[r2SCAN] iron disilicide [No. 64]: minimum matching area on Si(001) within 2% lattice mismatch = 59 Å², ε_misfit on Si(001) (best simple lattice match) = 0.7 %
[r2SCAN] MnYSi [No. 62]: minimum matching area on Si(001) within 2% lattice mismatch = 222 Å², ε_misfit on Si(001) (best simple lattice match) = 5.1 %
[r²SCAN+rVV10] LaBN2 [P-1]: minimum matching area on Si(001) within 2% lattice mismatch = 207 Å², ε_misfit on Si(001) (best simple lattice match) = 15.8 %
[r2SCAN] thortveitite (Sc2Si2O7) [C2/m]: minimum matching area on Si(001) within 2% lattice mismatch = 163 Å², ε_misfit on Si(001) (best simple lattice match) = 17.9 %